Computed values

We ran DFT (r2SCAN) on the Hf-Zr-Cu-In compound HfZrCuIn (P4mm) and found that its average volume of hafnium atoms by Bader partitioning is 16.9 Å³, its average volume of zirconium atoms by Bader partitioning is 17.1 Å³, its average volume of copper atoms by Bader partitioning is 18.4 Å³ and its average volume of indium atoms by Bader partitioning is 24.5 Å³.
When the Ni-Cu compound Ni3Cu (R-3m) is calculated with DFT (r2SCAN), the interband imaginary permittivity ε″ at 0.5 eV is 73, the interband imaginary permittivity ε″ at 0.75 eV is 45, the interband imaginary permittivity ε″ at 1 eV is 33, the interband imaginary permittivity ε″ at 1.25 eV is 29, the interband imaginary permittivity ε″ at 1.5 eV is 24 and the interband imaginary permittivity ε″ at 2 eV is 15.
When La3Si2O8F (C2/c) is calculated with DFT (r2SCAN), the B/G ratio is 2.54, the compressional wave velocity is 5.77 km/s, the transverse sound velocity is 2.93 km/s, the average elastic wave velocity v_m is 3.29 km/s, the Debye temperature is 404 K and the amorphous limit of the lattice thermal conductivity is 1.1 W m-1 K-1.
When the cerium cobalt silicide CeCoSi2 (Cmcm) is calculated with DFT (r2SCAN) (remark: metallic, and in good metals electrons carry most of the heat), the B/G ratio is 1.64, the compressional wave velocity is 5.81 km/s, the transverse sound velocity is 3.37 km/s, the average elastic wave velocity v_m is 3.74 km/s, the Debye temperature is 436 K and the amorphous limit of the lattice thermal conductivity is 1.1 W m-1 K-1.
We ran DFT (r2SCAN) on the Ag-Zn-Ga-Al compound AgZn2GaAl (P2_1/m) and found that its computed band gap is 0.0 eV.
When NaGeWO5 (C2/c) is calculated with r2SCAN+U, the net magnetic moment μ is 0.0 μB per atom.
We ran DFT (r2SCAN) on the potassium silver fluoride K3AgF7 (Cm) and found that its m_e*[010] is 22 mₑ.
We ran DFT (r2SCAN) on Ti6GeC3 (P2_1/m) and found that its Ti 3d orbital occupancy per atom is 2.8, its barycentre of the filled part of the Ti 3d band referenced to the Fermi energy is -2.18 eV, its Ge 4s orbital occupancy per atom is 1.5, its barycentre of the filled part of the Ge 4s band referenced to the Fermi energy is -8.85 eV, its Ge 4p orbital occupancy per atom is 3.2 and its barycentre of the filled part of the Ge 4p band referenced to the Fermi energy is -2.81 eV.